First-principles data

Calculations on a vacancy of In next to a vacancy of O in InGaZnO4 (P2/m) (Ga and Zn ordered in rows, charge 0, spin 1/2, on the In site with 6 O at a mean 2.19 Å and the O site with 3 In and 1 Zn at a mean 2.12 Å, about Cs symmetry, nucleus: Ga with 5 O at 1.87 to 2.16 Å, 3.71 Å from the atom with the most spin, mean of 2 alike) with PBEsol on HSE06 geometries yield a ⁶⁹Ga quadrupole coupling constant of 7.56 MHz and an integrated spin magnetization in the atom's Voronoi volume of 0.000 electrons.
Calculations on N on O's site next to a vacancy of O in β-Ga2O3 (C2/m) (charge +2, spin 1/2, on the O site with 4 Ga at a mean 2.01 Å and the O site with 3 Ga at a mean 1.87 Å, about C1 symmetry, nucleus: Ga with 4 O at 1.85 to 2.08 Å and 1 N at 1.93 Å, 1.93 Å from the atom with the most spin) with PBEsol on HSE06 geometries yield a ⁶⁹Ga quadrupole coupling constant of 28.0 MHz and an integrated spin magnetization in the atom's Voronoi volume of -0.001 electrons.
With HSE, we obtain for Ti on Ga's site in wurtzite GaN (P63mc) (charge 0, spin 1/2, about Cs symmetry, nucleus: Ga with 4 N at 1.94 to 1.95 Å, 3.2 Å from the atom with the most spin, mean of 2 alike) (remark: the sign means little, as η is near 1) a ⁶⁹Ga quadrupole coupling constant of 2.89 MHz and an EFG asymmetry parameter η of 0.99.